DFT results

When the LaO2 (010) surface (No. 12) (8.2 Å thick film) is calculated with r2SCAN, the CBM depth below vacuum is 0.73 eV. When the As2AuCs3K2 (11-20) surface (No. 166) (8.9 Å thick film) is calculated with r2SCAN, the CBM depth below vacuum is 1.88 eV. We ran WC on the BeCdTe3Zn (11-20) surface (No. 156) (4.3 Å thick film) and found that its CBM depth below vacuum is 3.17 eV. We ran r²SCAN+rVV10 on a two-dimensional crystal of AlCrSe3 (No. 36) (2-layer) and found that its CBM depth below vacuum is 5.13 eV.